* MgSnN2 (space group Cm), on the lattice of MgGeN2: GGA-PBEsol (remark: without LO-TO splitting) top optical phonon 780 cm-1
* Pd7Fe (space group Fm-3m): MACE-MPA-0 (machine-learned potential) energy of formation 0.0 eV/atom
* AlCr6Ge (space group Pm-3): MACE-MPA-0 (machine-learned potential) (remark: without LO-TO splitting) top optical phonon 382 cm-1
* β-cristobalite silica (space group I-42d), +0.8% biaxial strain in the (001) plane: BEEF-vdW energy relative to the unstrained cell 0.044 meV/atom, mean in-plane stress, positive in tension 0.371 GPa
* FeYSr2O6 (space group Fm-3m): LAK (remark: not the ground state) volume 13 Å³/atom
* Gd6TeO12 (space group R-3): GGA-PBEsol lowest optical phonon at the zone centre (negative if imaginary) 87.66 cm⁻¹
* BaSrSn (space group F-43m): PET-OMat-S (machine-learned potential) (remark: without LO-TO splitting) top optical phonon 97 cm-1
* Nb2TiZrSi2 (space group P4mm): PET-MAD-S 1.6 (machine-learned potential) elastic constant C11 150.4 GPa, elastic constant C12 181.2 GPa, elastic constant C13 72.98 GPa, elastic constant C33 309.2 GPa, elastic constant C44 66.22 GPa